Compound	Symmetry	Case	Method	Remark	Result
adsorbate-free W(110)	-	surface W atom (bonded to 10 W, and to C of the adsorbate; level with the adsorbate-free surface's top heavy atom; one of 3 alike) beside the adsorbed product of the step AlMe* → Al* + Me* (earlier: AlMe3 monomer dissociates at its bond to Me, then the fragment gives Me to the face), adsorbed at a surface density of 0.88 × 10¹⁴ per cm²	r2SCAN ΔSCF on r2SCAN+rVV10 geometries	its lab check passed, but had no case like this; the product may have lower forms	BE(W 4f7/2) relative to the Fermi edge with single-line experimental calibration 31.20 eV; W 4f7/2 binding energy shift relative to the substrate peak -0.20 eV; ΔBE_initial(W 4f7/2) vs. substrate peak -0.09 eV; final-state term of ΔEB(W 4f7/2) relative to the substrate peak -0.11 eV
BAs:Ge (F-43m, [Ge] = 2.3×10²¹ cm⁻³, 6.25% of the As sublattice)	-	regularly spaced neutral dopants, constrained to the pristine r2SCAN cell, no SO coupling	HSE06 on r2SCAN geometries	this method missed its lab check	optical effective mass of the undoped host at the same hole concentration in the rigid-band approximation 0.380 m0; unscreened free-carrier plasma energy from rigid emptying of the undoped host's valence bands to the same hole concentration 2.88 eV
hydroxylated m-ZrO₂(1̄11) with 4.5 bridging OH/nm²	-	band of the bend of OH bonded to Hf and two Zr (the lower in wavenumber of 2 such; one mode per cell) at the reacting site before the step O-H* + O-HfCl3* → (O)2HfCl2* + HCl (earlier: HfCl4 binds at O-H and loses Cl as HCl), simulation cell of 1.3 nm²	GGA-PBEsol	not checked against measurements	IR intensity per cell with the field normal to the surface 14 km/mol
rhombohedral germanium telluride	-	O_Te defect	r2SCAN+rVV10 with HSE06 band edges	a further charge may be stable; a charge may not be stable; this method missed its lab check	minimum stable charge state -4 e
wurtzite GaN with Zn on 25% of the cation sites and Sn on 25% of the cation sites	-	stress-free, one quasi-random Ga24Zn12Sn12N48 cell, single domain	r2SCAN+rVV10	not checked against measurements; the gap is narrow, which makes responses unsure	elastic stiffness C11 292 GPa; elastic stiffness C12 123 GPa; elastic stiffness C13 96 GPa; elastic stiffness C33 320 GPa; elastic stiffness C44 74 GPa
amorphous In-Ga-O with In:Ga = 1:1	-	O atom (bonded to 2 In and 2 Ga at 1.88 to 2.35 Å), defect-free, melt-quenched sample 6	LAK on r2SCAN geometries	such values missed their lab check; a learned potential made the glass	¹⁷O quadrupole coupling C_Q (eQV_zz/h) -1.99 MHz
splitting of surface-bound Ta(HCl)NCl₄ into surface-bound TaNCl₄ and HCl on the nitrogen-terminated (101̄1) face of the epsilon phase of TaN	-	-	rev-vdW-DF2	this method missed its lab check; no saddle, as the path falls straight to the products; a reactant or product has no intact minimum; further bonds break past the saddle	Ea along the proposed path (from the adsorbed reactant) 0.22 eV
SiO₂ on the polar planes of GaN	-	O atom (bonded to 2 Si at 1.72 to 1.80 Å and 1 Ga at 1.96 Å; 0.8 Å from the defect's centre; 1.4 Å into the amorphous SiO2 from the interface at the N face (000-1) of GaN) at an O vacancy (charge +2; 1.7 Å into the amorphous SiO2 from the interface at the N face (000-1) of GaN) in a stack	PBEsol ΔSCF on HSE06 geometries	atoms' shifts narrowly missed their lab check; one small model of the interface; atoms move off their sites	EB − ⟨EB⟩ for O 1s (average taken inside the amorphous SiO₂ without the defect) 2.22 eV; initial-state O 1s CLS vs. the mean line of the defect-free a-SiO₂ interior 3.27 eV; total minus initial-state O 1s BE shift, both measured from the mean line inside the amorphous SiO₂ with the defect absent -1.05 eV
AlTi₂N	P6₃/mmc, hexagonal	Beᵢ defect	optB86b-vdW on r2SCAN geometries	not checked against measurements	E_sol(Be) vs. bulk Be 1.08 eV
monoclinic-phase HfO₂ (1̄11), bare, then loaded with HBr at 10.7 per square nanometre	-	recoil ejection of H3O from the surface, centre-of-mass kick of 6.125 eV on H₃O away from the surface along its normal, not covalently bonded, O lying 1.57 Å below the highest atom, 1.31 nm² cell, 0 K, single run	r2SCAN molecular dynamics	-	atomic-sphere magnetic moment of the H₃O group at t = 6.71 fs 0.00 μB; atomic-sphere magnetic moment of the H₃O group at t = 13.71 fs 0.00 μB; atomic-sphere magnetic moment of the H₃O group at t = 20.67 fs 0.00 μB; atomic-sphere magnetic moment of the H₃O group at t = 27.59 fs 0.00 μB; atomic-sphere magnetic moment of the H₃O group at t = 34.38 fs 0.00 μB; atomic-sphere magnetic moment of the H₃O group at t = 42.41 fs 0.00 μB
cubic yttrium oxide	Ia3̄, cubic	Zn_Y defect, charge +2, spin 3/2, on the Y site with 6 O at a mean 2.28 Å, about C3 symmetry, nucleus: O with 4 Y at 2.26 to 2.31 Å, 2.82 Å from the atom with the most spin, mean of 3 alike	HSE	a lower, rearranged state exists; the ground state is unsure	atomic p spin population ρp (PAW sphere) 0.025 electrons
an O vacancy near the interface of amorphous SiO2 on β-Ga2O3(-201)	-	1.3 Å into the amorphous SiO2 from interface 2, at a site bonded to 2 Si, Fermi level at the VBM of β-Ga2O3, against O2 molecules	HSE	one site in one model; not checked against measurements	formation energy of the +2 charge state -1.39 eV; formation energy of the +1 charge state 2.38 eV; formation energy of the 0 charge state 5.23 eV
C₂H₆* → C₂H₅* + H* on the Mo/Si-terminated (110) surface of tetragonal MoSi₂	-	-	RPBE//rev-vdW-DF2	the reactant is unbound in this method, so this means little	activation energy from the adsorbed reactant 1.13 eV
AlOs	Pm3̄m, cubic	vacancy-assisted vanadium migration, occupying the Al lattice site, associated with a missing Al atom	r²SCAN	not checked against measurements; a lower, disordered structure isn't counted; activation energies built on it missed their lab check	Em (3D) 4.90 eV; E_saddle,max (solute hops) − E_min (solute–vacancy pair) 4.90 eV
amorphous In-Ga oxide (In:Ga = 2:1)	-	O atom (bonded to 4 In at 2.13 to 2.25 Å), defect-free, quenched sample 5	r2SCAN with semicore states	such values missed their lab check; a learned potential made the glass	¹⁷O quadrupole coupling C_Q (eQV_zz/h) -1.79 MHz
elementary step Si₂H₆* ⟶ SiH₃SiH₂* + H* on a Rh(211) surface precovered with hexafluoroacetylacetonate at 1.7 nm⁻²	-	1.78 nm² cell, hfac: hexafluoroacetylacetonate	rev-vdW-DF2	this method missed its lab check on clean surfaces' barriers; the layer rearranges into a higher form than its reference, and a lower one may exist; an adsorbate has partly split; an adsorbed state may be short-lived; the layer has a lower arrangement that the search missed; the search may have missed a lower arrangement of the layer; the saddle is mainly another motion than the bond's breaking	activation energy of the reverse reaction from the separately adsorbed products 3.18 eV